Calculated properties

compound  symmetry  method  Hill shear modulus [GPa]  polycrystalline Young's modulus (Hill) [GPa]  C11 [GPa]  C12 [GPa]  C13 [GPa]  C33 [GPa]
Ga2CoRh3  P-3m1  PET-OMat-S (machine-learned potential)  65.62  175.9  291.6  142.8  121.4  299.8